Calculated properties

With r2SCAN + spin-orbit coupling, we obtain for holes in Ba2Zn7F18 [P-1] (remark: The holes are so heavy that they may hop rather than move in bands, which the calculation assumes) a Seebeck coefficient at 300 K (doping 1e+18 per cm³) of 763 μV/K, a Seebeck coefficient at 300 K (doping 1e+19 per cm³) of 565 μV/K, a Seebeck coefficient at 300 K (doping 1e+20 per cm³) of 367 μV/K and a Seebeck coefficient at 300 K (doping 1e+21 per cm³) of 170 μV/K. Calculations on positive charge carriers (holes) in ordered Hg₀.₅Cd₀.₅Te₀.₅Se₀.₅ [R3m] with HSE06 + spin-orbit coupling yield a Seebeck coefficient at 300 K (doping 1e+18 per cm³) of 286 μV/K, a Seebeck coefficient at 300 K (doping 1e+19 per cm³) of 151 μV/K and a Seebeck coefficient at 300 K (doping 1e+20 per cm³) of 66 μV/K. With HSE06 + spin-orbit coupling, we obtain for positive charge carriers (holes) in TlSbF₆ [R3̄m] a Seebeck coefficient at 300 K (doping 1e+18 per cm³) of 766 μV/K, a Seebeck coefficient at 300 K (doping 1e+19 per cm³) of 567 μV/K, a Seebeck coefficient at 300 K (doping 1e+20 per cm³) of 369 μV/K and a Seebeck coefficient at 300 K (doping 1e+21 per cm³) of 169 μV/K. With r2SCAN + spin-orbit coupling, we obtain for positive charge carriers (holes) in ZnBeS₂ [Cm] a Seebeck coefficient at 300 K (doping 1e+18 per cm³) of 487 μV/K, a Seebeck coefficient at 300 K (doping 1e+19 per cm³) of 292 μV/K, a Seebeck coefficient at 300 K (doping 1e+20 per cm³) of 124 μV/K and a Seebeck coefficient at 300 K (doping 1e+21 per cm³) of 63 μV/K.